Simulation summary

crystal	system	functional	remark	ω<sub>harm</sub> (intensity-weighted mean) [cm-1]
α-cristobalite SiO<sub>2</sub>(101) surface with 4.9 single silanol groups per nm²	band of the bend of OH bonded to Si (mixed with the Si-O stretch of OH bonded to Si; the higher in wavenumber of 2 such; 2 modes per cell) at the reacting site after the step Zn-O-H* + HfCl4 → Zn-O-HfCl3* + HCl (earlier: ZnMe2 binds at O-H and loses Me as CH4, then H2O replaces the grafted group's Me with OH, releasing CH4), cell covering 1.6 square nanometres	r²SCAN+rVV10	such values missed their lab check in r2SCAN+rVV10; the product may have lower forms	972